| Compound | System | Theory | Remark | Core-level Zn 2p3/2 binding-energy shift (relative to the substrate's own line) [eV] |
|---|---|---|---|---|
| (0001) face of wurtzite-structure ZnO after hydroxylation, carrying 5.6 OH bridges per nm² | surface Zn atom (bonded to 4 O, and to F of the adsorbate; 1.1 Å below the adsorbate-free surface's top heavy atom) beside reacted ClF3 (split into ClF2 (on O and Zn) and F (on Zn)), at a coverage of 0.92/nm² | PBEsol ΔSCF on r2SCAN+rVV10 geometries | its lab check passed, but had no case like this; the slab has an unscreened polarization field; the slab's own field lowers the top's lines by roughly 0.2 eV against the substrate's; other products may be lower | 0.15 |